GGA-PBEsol run on 3C-SiC [F-43m], interstitial Ti, in the lowest form on its migration path (remark: not checked against measurements) finished: relaxation volume (charge +4, Fermi level at the valence band top) = 16.8 Å³, relaxation volume (charge +4, Fermi level at the conduction band bottom) = 14.3 Å³